Computed values

formula & space group & case & method & remark & result \\
\hline
Fe6 Ni1 Pd1 & #123 & - & optB88-vdW & - & electronic DOS in a window of about ±0.2 eV centered on the Fermi energy 0.989 states/eV per atom; degree of spin polarisation around E$_{F}$ -61.87 %; largest atomic spin magnetic moment 2.644 μ_B \\
Mn2 P1 & #189 & ferromagnetic order & WC & doubtful: the average over energy may be far from the value at the Fermi level itself, and can even change the other way & electronic DOS in a window of about ±0.2 eV centered on the Fermi energy 0.919 states/eV per atom \\
Co3 Mn3 Sn2 & #115 & (001) plane strained biaxially by -1.6% & WC & - & electronic DOS in a window of about ±0.2 eV centered on the Fermi energy 1.191 states/eV per atom; degree of spin polarisation around E$_{F}$ -38.88 %; largest atomic spin magnetic moment 2.898 μ_B \\
Pd1 Si4 Ti3 & #6 & (001) plane strained biaxially by -2% & DFT (r2SCAN) & - & electronic DOS in a window of about ±0.2 eV centered on the Fermi energy 0.580 states/eV per atom; strain-induced change in total energy 7.023 meV per atom; average in-plane stress (σ$_{xx}$ + σ$_{yy}$)/2 (tensile > 0) -4.098 GPa \\
I2 Se1 Si1 & #12 & keeping the SiSeBr$_{2}$ lattice & DFT (LDA) & - & electronic DOS in a window of about ±0.2 eV centered on the Fermi energy 0.244 states/eV per atom \\
CaAu2Si2 & I4/mmm & on the lattice of LaAu2Si2 & DFT (PBE) & - & electronic DOS in a window of about ±0.2 eV centered on the Fermi energy 0.285 states/eV per atom; ħω_p (directional average) 5.447 eV; basal-plane Drude plasma energy ħω_p 5.124 eV; intraband plasma energy for polarisation parallel to the c axis 6.041 eV; ⟨ρλ⟩ (orientational average) 15.38 10⁻¹⁶ Ω m²; basal-plane ρλ 17.24 10⁻¹⁶ Ω m² \\
Cd1 O2 Zn1 & #123 & - & RPBE & doubtful & electronic DOS in a window of about ±0.2 eV centered on the Fermi energy 0.040 states/eV per atom \\
Fe3 In2 & #166 & - & vdW-DF-C09 & - & electronic DOS in a window of about ±0.2 eV centered on the Fermi energy 0.860 states/eV per atom; degree of spin polarisation around E$_{F}$ -48.04 %; largest atomic spin magnetic moment 2.007 μ_B \\
N3 V2 Zr1 & #139 & - & PW91 & - & electronic DOS in a window of about ±0.2 eV centered on the Fermi energy 0.663 states/eV per atom \\
Al1 As3 Y2 & #187 & - & DFT (PBEsol) & - & electronic DOS in a window of about ±0.2 eV centered on the Fermi energy 0.204 states/eV per atom \\
Mo1 N2 Ti1 & #187 & - & RPBE & - & electronic DOS in a window of about ±0.2 eV centered on the Fermi energy 0.610 states/eV per atom; ⟨v$_{F}$⟩ 2.427 10⁵ m/s \\
hcp Pb & P63/mmc & - & SCAN & - & electronic DOS in a window of about ±0.2 eV centered on the Fermi energy 0.559 states/eV per atom \\
L10 PtPd & #123 & (001) plane strained biaxially by +0.75% & DFT (LDA) & - & electronic DOS in a window of about ±0.2 eV centered on the Fermi energy 1.901 states/eV per atom; ⟨v$_{F}$⟩ 3.240 10⁵ m/s \\
Ag6 In1 Sn1 & #25 & - & DFT (r2SCAN) & - & electronic DOS in a window of about ±0.2 eV centered on the Fermi energy 0.294 states/eV per atom \\
LaAuCoGe2 & I-4m2 & - & RPBE & - & electronic DOS in a window of about ±0.2 eV centered on the Fermi energy 0.513 states/eV per atom; degree of spin polarisation around E$_{F}$ -33.55 %; largest atomic spin magnetic moment 1.332 μ_B \\
MnP-type PdSi & - & - & DFT (PBE) & - & electronic DOS in a window of about ±0.2 eV centered on the Fermi energy 0.273 states/eV per atom \\
As1 Cu3 S1 Se3 & #160 & keeping the Cu$_{3}$TaSe$_{3}$S lattice & revPBE & - & electronic DOS in a window of about ±0.2 eV centered on the Fermi energy 0.648 states/eV per atom \\
Cd1 O1 & #129 & - & r²SCAN+rVV10 & doubtful & electronic DOS in a window of about ±0.2 eV centered on the Fermi energy 0.104 states/eV per atom \\
Al1 As2 Hf1 Tl1 & #115 & - & rSCAN & - & electronic DOS in a window of about ±0.2 eV centered on the Fermi energy 0.657 states/eV per atom \\
rock-salt TiN & #225 & (001) plane strained biaxially by -2% & DFT (PBE) & - & electronic DOS in a window of about ±0.2 eV centered on the Fermi energy 0.407 states/eV per atom; ⟨v$_{F}$⟩ 7.224 10⁵ m/s; strain-induced change in total energy 18.76 meV per atom; average in-plane stress (σ$_{xx}$ + σ$_{yy}$)/2 (tensile > 0) -15.20 GPa \\
C1 Hf2 N4 Zr3 & #166 & (0001) plane strained biaxially by +0.5% & DFT (PBEsol) & - & electronic DOS in a window of about ±0.2 eV centered on the Fermi energy 0.316 states/eV per atom; strain-induced change in total energy 0.771 meV per atom; average in-plane stress (σ$_{xx}$ + σ$_{yy}$)/2 (tensile > 0) 2.386 GPa \\
N3 Nb2 V1 & #71 & - & LAK & - & electronic DOS in a window of about ±0.2 eV centered on the Fermi energy 0.394 states/eV per atom; degree of spin polarisation around E$_{F}$ 20.79 %; largest atomic spin magnetic moment 1.887 μ_B \\
TiVO4 & Cmmm & - & optB88-vdW & - & electronic DOS in a window of about ±0.2 eV centered on the Fermi energy 0.489 states/eV per atom; degree of spin polarisation around E$_{F}$ 99.67 %; largest atomic spin magnetic moment 0.938 μ_B \\
Ge2 Si1 Sn1 & #115 & - & r²SCAN+SOC & doubtful & electronic DOS in a window of about ±0.2 eV centered on the Fermi energy 0.011 states/eV per atom \\